DFT results

scalar-relativistic MP2 run on an isolated pair of neutral Cr and Zn atoms, lowest electronic state found, relative to the separate atoms (remark: not checked against measurements; less sure, as one determinant describes the pair poorly) finished: energy relative to the separated atoms at R = 1.2 Å = 37.46 eV
scalar-relativistic MP2 run on isolated neutral In–Xe atom pair, lowest-energy electronic solution found, vs. two non-interacting atoms (remark: not checked against measurements) finished: energy relative to the separated atoms at R = 2 Å = 8.436 eV, energy relative to the separated atoms at R = 2.2 Å = 4.432 eV, energy relative to the separated atoms at R = 2.4 Å = 2.323 eV, energy relative to the separated atoms at R = 2.6 Å = 1.192 eV, energy relative to the separated atoms at R = 2.8 Å = 0.581 eV, energy relative to the separated atoms at R = 3 Å = 0.254 eV